MgTi2Mo (P4/mmm) was studied in DFT (r2SCAN), where its elastic constant (C11) equals 210 GPa, its elastic constant (C12) equals 81.1 GPa, its elastic constant (C13) equals 65.3 GPa, its elastic constant (C33) equals 103 GPa, its elastic constant (C44) equals 26.8 GPa and its elastic constant (C66) equals 42.6 GPa. Within DFT (r2SCAN), MgZrS3 (P21/m) is found to have an elastic constant (C44) of 29.6 GPa, an elastic constant (C55) of 31.6 GPa, an elastic constant (C66) of 15.9 GPa, an elastic constant (C15) of 6.3 GPa, an elastic constant (C25) of 3.3 GPa and an elastic constant (C35) of 23.3 GPa. Sr₂SiTe₂S₂ (P2₁/m, No. 11) was studied in r2SCAN+rVV10, where its elastic constant (C44) equals 23.4 GPa, its elastic constant (C55) equals 26.1 GPa, its elastic constant (C66) equals 17.6 GPa, its elastic constant (C15) equals -10.6 GPa, its elastic constant (C25) equals 1.4 GPa and its elastic constant (C35) equals 9.4 GPa. AgCuPd₂F₈ (P1̄, No. 2) was studied in DFT (r2SCAN), where its elastic constant (C11) equals 67.6 GPa, its elastic constant (C12) equals 47.7 GPa, its elastic constant (C13) equals 52.9 GPa, its elastic constant (C22) equals 80.3 GPa, its elastic constant (C23) equals 63.2 GPa and its elastic constant (C33) equals 81.8 GPa. Fe₇Sb₁₀O₁₈Br₈ (P1̄, No. 2) was studied in r2SCAN+U+rVV10, where its elastic constant (C24) equals 2.6 GPa, its elastic constant (C25) equals -5.5 GPa, its elastic constant (C26) equals 15.7 GPa, its elastic constant (C34) equals 5.8 GPa, its elastic constant (C35) equals -15.3 GPa and its elastic constant (C36) equals 5.5 GPa. Within DFT (r2SCAN), Sc9Al3N2 (P-3m1) is found to have an elastic constant (C11) of 186 GPa, an elastic constant (C12) of 50.8 GPa, an elastic constant (C13) of 42.3 GPa, an elastic constant (C33) of 194 GPa, an elastic constant (C44) of 50.4 GPa and an elastic constant (C14) of -13.7 GPa. C₂H₈Li₂N₁₀O₃ (P1̄, No. 2) was studied in r2SCAN+rVV10, where its elastic constant (C24) equals -10.0 GPa, its elastic constant (C25) equals 0.2 GPa, its elastic constant (C26) equals 1.2 GPa, its elastic constant (C34) equals -15.6 GPa, its elastic constant (C35) equals 4.2 GPa and its elastic constant (C36) equals -4.0 GPa. Within r2SCAN+rVV10, C4H12AlF5N10 (Fdd2) is found to have an elastic constant (C11) of 68.0 GPa, an elastic constant (C12) of 37.2 GPa, an elastic constant (C13) of 26.5 GPa, an elastic constant (C22) of 45.4 GPa, an elastic constant (C23) of 18.1 GPa and an elastic constant (C33) of 62.0 GPa. Within DFT (r2SCAN), CuIrS₂ (R3̄m, No. 166) is found to have an elastic constant (C11) of 177 GPa, an elastic constant (C12) of 68.4 GPa, an elastic constant (C13) of 90.3 GPa, an elastic constant (C33) of 301 GPa, an elastic constant (C44) of 12.5 GPa and an elastic constant (C14) of -1.8 GPa. Within r2SCAN+U, YBiFe₆(BO₃)₈ (P2, No. 3) is found to have an elastic constant (C44) of 75.0 GPa, an elastic constant (C55) of 57.5 GPa, an elastic constant (C66) of 55.6 GPa, an elastic constant (C15) of -32.8 GPa, an elastic constant (C25) of -43.3 GPa and an elastic constant (C35) of 1.0 GPa. Sr₂MnMoO₆ (P1, No. 1) was studied in r2SCAN+U, where its elastic constant (C11) equals 213 GPa, its elastic constant (C12) equals 92.8 GPa, its elastic constant (C13) equals 88.7 GPa, its elastic constant (C22) equals 226 GPa, its elastic constant (C23) equals 99.8 GPa and its elastic constant (C33) equals 221 GPa. La4MnSe7 (Cm) was studied in r2SCAN+rVV10, where its elastic constant (C44) equals 23.0 GPa, its elastic constant (C55) equals 18.1 GPa, its elastic constant (C66) equals 35.7 GPa, its elastic constant (C15) equals -3.3 GPa, its elastic constant (C25) equals 1.6 GPa and its elastic constant (C35) equals 7.8 GPa. BaMo₂O₂(P₂O₇)₂ (P2₁/c, No. 14) was studied in r2SCAN+U, where its elastic constant (C46) equals 10.9 GPa. Within DFT (r2SCAN), Sr₃Zr₂Nb₂O₁₂ (R3̄m, No. 166) is found to have an elastic constant (C11) of 302 GPa, an elastic constant (C12) of 113 GPa, an elastic constant (C13) of 128 GPa, an elastic constant (C33) of 280 GPa, an elastic constant (C44) of 124 GPa and an elastic constant (C14) of 31.9 GPa. Within DFT (r2SCAN), Mg₂RuGa₃ (R3̄m, No. 166) is found to have an elastic constant (C11) of 162 GPa, an elastic constant (C12) of 60.1 GPa, an elastic constant (C13) of 67.4 GPa, an elastic constant (C33) of 249 GPa, an elastic constant (C44) of 76.6 GPa and an elastic constant (C14) of 16.8 GPa. VZn (Cmme, No. 67) was studied in DFT (r2SCAN), where its elastic constant (C11) equals 218 GPa, its elastic constant (C12) equals 139 GPa, its elastic constant (C13) equals 108 GPa, its elastic constant (C22) equals 236 GPa, its elastic constant (C23) equals 52.9 GPa and its elastic constant (C33) equals 261 GPa. Ni₉RuAl₂ (P4/mmm, No. 123) was studied in DFT (r2SCAN), where its elastic constant (C11) equals 286 GPa, its elastic constant (C12) equals 161 GPa, its elastic constant (C13) equals 167 GPa, its elastic constant (C33) equals 273 GPa, its elastic constant (C44) equals 142 GPa and its elastic constant (C66) equals 140 GPa. Within r2SCAN+U, ZnFeGe₂O₆ (C2/c, No. 15) is found to have an elastic constant (C46) of 16.3 GPa. Within r2SCAN+rVV10, InGa₄Sb₅ (R3m, No. 160) is found to have an elastic constant (C11) of 99.0 GPa, an elastic constant (C12) of 31.5 GPa, an elastic constant (C13) of 26.6 GPa, an elastic constant (C33) of 109 GPa, an elastic constant (C44) of 27.5 GPa and an elastic constant (C14) of -8.3 GPa. Within DFT (r2SCAN), Nb4AuC3 (P63/mmc) is found to have an elastic constant (C11) of 420 GPa, an elastic constant (C12) of 162 GPa, an elastic constant (C13) of 162 GPa and an elastic constant (C33) of 380 GPa. Ni2Rh2Zn (C2/m) was studied in DFT (r2SCAN), where its elastic constant (C46) equals -15.9 GPa. Within DFT (r2SCAN), Ca2InRhO6 (P21/c) is found to have an elastic constant (C44) of 76.9 GPa, an elastic constant (C55) of 59.2 GPa, an elastic constant (C66) of 76.0 GPa, an elastic constant (C15) of -6.1 GPa, an elastic constant (C25) of 5.4 GPa and an elastic constant (C35) of -3.4 GPa. Within DFT (r2SCAN), Bi2SnF8 (C2/m) (remark: elastically unstable) is found to have an elastic constant (C46) of 6.4 GPa. Within DFT (r2SCAN), SrAu₆Ga (R3̄m, No. 166) is found to have an elastic constant (C11) of 145 GPa, an elastic constant (C12) of 82.0 GPa, an elastic constant (C13) of 64.4 GPa, an elastic constant (C33) of 120 GPa, an elastic constant (C44) of 3.6 GPa and an elastic constant (C14) of -3.6 GPa.